{"compound": "rock-salt cadmium oxide", "method": "WC", "polycrystalline shear modulus in the Voigt-Reuss-Hill approximation [GPa]": 51.44, "E_Hill [GPa]": 137.6, "ν_VRH": 0.338, "longitudinal sound velocity vl (polycrystalline) [km s⁻¹]": 5.069, "transverse wave speed cT in a polycrystalline solid [km s⁻¹]": 2.507, "Debye temperature (elastic) [K]": 356.1, "measured": "Debye temperature 255 K (NaCl structure, diffraction, neutral-atom scattering factors, X-ray Debye-Waller factors)"}
{"compound": "FeInO3", "space_group": "R32", "method": "DFT-PBEsol", "polycrystalline shear modulus in the Voigt-Reuss-Hill approximation [GPa]": 61.51, "E_Hill [GPa]": 165.7, "highest spin moment of any atom [μB]": 3.527}
{"compound": "tin dioxide (SnO2)", "space_group": "Fd-3m", "method": "rigid-ion Morse (force field)", "polycrystalline shear modulus in the Voigt-Reuss-Hill approximation [GPa]": 14.17, "E_Hill [GPa]": 40.03, "C11 [GPa]": 85.95, "C12 [GPa]": 71.71, "C44 [GPa]": 22.39, "measured": "SnO2 (P42/mnm): Young's modulus 263 GPa (298 K); SnO2 (rutile, P42/mnm): shear modulus 101.67 GPa (298 K, Hill average from single-crystal constants, ultrasonic pulse)"}
{"compound": "SrMg2Bi2", "space_group": "P-3m1", "method": "PET-OMat-S (machine-learned potential)", "polycrystalline shear modulus in the Voigt-Reuss-Hill approximation [GPa]": 20.27, "E_Hill [GPa]": 50.03, "C11 [GPa]": 58.91, "C12 [GPa]": 18.40, "C13 [GPa]": 18.06, "C33 [GPa]": 55.55}
{"compound": "germanium nitride (Ge3N4)", "space_group": "I-43d", "method": "DFT-PBEsol", "polycrystalline shear modulus in the Voigt-Reuss-Hill approximation [GPa]": 100.7, "E_Hill [GPa]": 256.6, "C11 [GPa]": 263.0, "C12 [GPa]": 152.8, "C44 [GPa]": 150.6, "measured": "Ge3N4 (γ, spinel, Fd-3m): shear modulus 141 GPa (nanoindentation)"}
{"compound": "Zn2Cd2SeTe3", "space_group": "C2", "method": "PET-OMAD-S+D3(BJ) (machine-learned potential)", "polycrystalline shear modulus in the Voigt-Reuss-Hill approximation [GPa]": 17.86, "E_Hill [GPa]": 48.07, "ν_VRH": 0.346, "longitudinal sound velocity vl (polycrystalline) [km s⁻¹]": 3.558, "transverse wave speed cT in a polycrystalline solid [km s⁻¹]": 1.727, "Debye temperature (elastic) [K]": 189.5}
{"compound": "NbTiN2", "space_group": "P3m1", "method": "PET-OMat-S (machine-learned potential)", "polycrystalline shear modulus in the Voigt-Reuss-Hill approximation [GPa]": 37.06, "E_Hill [GPa]": 105.0, "C11 [GPa]": 235.9, "C12 [GPa]": 175.3, "C13 [GPa]": 191.9, "C33 [GPa]": 330.2}
{"compound": "ZrTaAl4", "space_group": "Imma", "method": "MACE-MPA-0 (machine-learned potential)", "polycrystalline shear modulus in the Voigt-Reuss-Hill approximation [GPa]": 71.23, "E_Hill [GPa]": 181.4, "ν_VRH": 0.273, "longitudinal sound velocity vl (polycrystalline) [km s⁻¹]": 6.074, "transverse wave speed cT in a polycrystalline solid [km s⁻¹]": 3.394, "Debye temperature (elastic) [K]": 437.4}
{"compound": "chalcopyrite ZnSnAs2", "space_group": "I-42d", "method": "SevenNet-l3i5 (machine-learned potential)", "polycrystalline shear modulus in the Voigt-Reuss-Hill approximation [GPa]": 17.91, "E_Hill [GPa]": 47.99, "C11 [GPa]": 66.83, "C12 [GPa]": 42.52, "C13 [GPa]": 40.49, "C33 [GPa]": 68.69, "measured": "Young's modulus 97.7 GPa"}
{"compound": "calcium hexaboride (CaB6)", "space_group": "Pm-3m", "system": "at the lattice parameters of LaB6", "method": "DFT-PBEsol", "polycrystalline shear modulus in the Voigt-Reuss-Hill approximation [GPa]": 83.71, "E_Hill [GPa]": 212.1, "C11 [GPa]": 438.3, "C12 [GPa]": 8.22, "C44 [GPa]": 39.00, "ν_VRH": 0.267, "measured": "unstrained CaB6 (Pm-3m): Young's modulus 451 GPa (298 K)"}
{"compound": "Sr2HfPbO6", "space_group": "P4/mmm", "system": "under 6 GPa pressure", "method": "DFT-PBEsol", "polycrystalline shear modulus in the Voigt-Reuss-Hill approximation [GPa]": 87.28, "E_Hill [GPa]": 225.1, "C11 [GPa]": 290.9, "C12 [GPa]": 155.5, "C13 [GPa]": 88.87}
{"compound": "ordered Sr0.5Ba0.5HfO3", "space_group": "Fm-3m", "method": "SevenNet-l3i5 (machine-learned potential)", "polycrystalline shear modulus in the Voigt-Reuss-Hill approximation [GPa]": 97.89, "E_Hill [GPa]": 244.2, "C11 [GPa]": 322.5, "C12 [GPa]": 80.02, "C44 [GPa]": 84.81, "ν_VRH": 0.247}